Computed values

Crystal & Space group & Case & Functional & Result \\
\hline
orthorhombic Li$_{7}$Ti$_{16}$N$_{24}$ (lithium titanium nitride) & Cmmm & (011)-oriented surface & r2SCAN & surface energy 1.30 J/m^2 \\
orthorhombic Zr$_{2}$Nb$_{3}$AlGeSi$_{2}$ & Pnma & - & r2SCAN & ΔE$_{f}$ -0.78 eV atom⁻¹ \\
monoclinic Zr$_{3}$O$_{5}$Cl$_{2}$ & C2/m & - & r2SCAN & ΔE$_{f}$ -3.28 eV atom⁻¹ \\
trigonal V$_{2}$Cd$_{2}$C (vanadium cadmium carbide) & P$\bar{3}$m1 & (0001)-oriented surface & the study of adsorption in HSE06 (starting from r2SCAN's structures) & adsorption energy E$_{ads}$ of O at the HSE06 level 1.91 eV \\